Computed values

When NbS3-HP [P21/m] is calculated with r2SCAN+rVV10, the vibrational free energy (50 K) is 48 meV/atom, the vibrational free energy (100 K) is 46 meV/atom, the vibrational free energy (200 K) is 35 meV/atom, the vibrational free energy (298 K) is 15 meV/atom, the vibrational free energy (600 K) is -86 meV/atom and the vibrational free energy (1000 K) is -279 meV/atom. When HoIrGe2 [Immm] is calculated with r2SCAN, the vibrational free energy (50 K) is 27 meV/atom, the vibrational free energy (100 K) is 22 meV/atom, the vibrational free energy (200 K) is 0.0 meV/atom, the vibrational free energy (298 K) is -33 meV/atom, the vibrational free energy (600 K) is -178 meV/atom and the vibrational free energy (1000 K) is -429 meV/atom. We ran r2SCAN on Bi2P4O13 [C2/c] and found that its vibrational free energy (50 K) is 91 meV/atom, its vibrational free energy (100 K) is 89 meV/atom, its vibrational free energy (200 K) is 80 meV/atom, its vibrational free energy (298 K) is 64 meV/atom, its vibrational free energy (600 K) is -16 meV/atom and its vibrational free energy (1000 K) is -173 meV/atom. When RuOF [P42/m] is calculated with r2SCAN, the vibrational free energy (50 K) is 67 meV/atom, the vibrational free energy (100 K) is 65 meV/atom, the vibrational free energy (200 K) is 57 meV/atom, the vibrational free energy (298 K) is 42 meV/atom, the vibrational free energy (600 K) is -42 meV/atom and the vibrational free energy (1000 K) is -208 meV/atom.